tetragonal BaZnSb$_2$ [No. 139]; DFT (LDA) (remark: doubtful: it includes the strain energy of another functional's geometry); formation energy per atom -0.61 eV/atom
Mo2Co5Ni [Amm2]; SevenNet-l3i5 (machine-learned potential); formation energy per atom -0.10 eV/atom
orthorhombic Ti$_4$CN [No. 65]; DFT (r2SCAN); mass density 4.728 g cm⁻³; average nearest-neighbor distance 2.091 Å; length of lattice vector a 7.039 Å; b 7.041 Å; lattice constant c 3.083 Å; average distance from the Ti site to its 3 nearest neighbors 2.098 Å
InSbSTe2 [Imm2], on the lattice of BiSbSTe2; DFT (r2SCAN); DOS near E$_F$ (about ±0.2 eV) 0.449 states/eV per atom
tetragonal MgZn$_7$Se$_8$ [No. 121]; PET-OMat-S+D3(BJ) (machine-learned potential); formation energy per atom -0.72 eV/atom
tetragonal Cs$_2$AuH$_5$ [No. 107], -3% biaxial strain in the (001) plane, other dimensions held; DFT (r2SCAN); harmonic average of the effective mass of holes over crystal directions 1.295 mₑ; total energy per atom referenced to zero strain 3.578 meV atom⁻¹; half-trace of the in-plane stress tensor (compression negative) -0.875 GPa
trigonal Nb$_{10}$Si$_6$C [No. 162]; DFT (r2SCAN); atomic volume 15.3 Å^3/atom
Ru3Al2Si [Cmmm], +1.5% biaxial strain in the (100) plane; DFT (r2SCAN); atomic volume 13.1 Å^3/atom